Computed values

r²SCAN run on Y1 Zn5 (P6/mmm, hexagonal) finished: heat of formation = -0.34 eV atom⁻¹
r²SCAN run on CaMg2Ga2N4 (C2/m) finished: heat of formation = -0.84 eV atom⁻¹
rev-vdW-DF2 run on As2 Pb3 (R-3m, rhombohedral) finished: ρ_calc = 8.74 g/cm³, decomposition energy (negative if stable) = -10 meV/atom, Fermi-level density of states = 0.21 per eV per atom
r2SCAN, of the electrons alone, at long wavelengths run on Cl4 Pb1 Sn1 (P2_1/m, monoclinic) finished: birefringence δ = 0.124, optical index n = 2.190
r²SCAN run on Lu1 Ru1 Zn2 (Fm-3m, cubic) finished: volume = 16.1 Å^3/atom
Boltzmann equation in PET-MAD (on a structure that the potential relaxed and DFT didn't) run on RuGe2 (C2/m), temperature: 300 finished: Λ at κ_cum/κL = 0.5 (MLP-based phonon BTE, 300 K) = 23.9 nm
r²SCAN run on C4 O4 Pb1 (P4/mmm, tetragonal) finished: net magnetic moment μ = 0.00 μB per atom
r²SCAN run on Ba3ZrSb2O9 (P3m1) finished: ρ_calc = 6.48 g/cm³, cohesive energy = 5.49 eV atom⁻¹
r²SCAN run on Au1 La1 O3 (Pnma, orthorhombic), temperature: 300 finished: τ_4ph⁻¹/τ_tot⁻¹ for heat-carrying modes (r2SCAN-BTE, T = 300 K) = 8 %, phonon MFP at 50% of cumulative κL at room temperature from the Boltzmann transport equation with r2SCAN = 13.0 nm
r²SCAN run on F6 K2 Zr1 (C2/c, monoclinic) finished: ρ_calc = 3.64 g/cm³, decomposition energy (negative if stable) = -12 meV/atom, cohesive energy = 5.10 eV atom⁻¹ [experimental value: density = 3.58 g/cm³ (293 K)]
r²SCAN run on Cs2 Po1 S2 (Immm, orthorhombic) finished: heat of formation = -0.99 eV atom⁻¹
r²SCAN run on Li2RhIn (F-43m) finished: theoretical band gap Eg = 0.00 eV
r²SCAN run on K2 O2 Sn1 (Pbcn, orthorhombic) finished: theoretical band gap Eg = 2.71 eV
HSE run on Ca1 Cd1 Ge2 O6 (R3, rhombohedral) finished: theoretical Eg^dir = 4.28 eV
HSE run on Cl6 Na1 Rb2 Y1 (Fm-3m, cubic) finished: theoretical Eg^dir = 6.50 eV
r2SCAN+rVV10 run on Br1 O2 Ta1 (Cmcm, orthorhombic) finished: electron band mass = 0.50 m0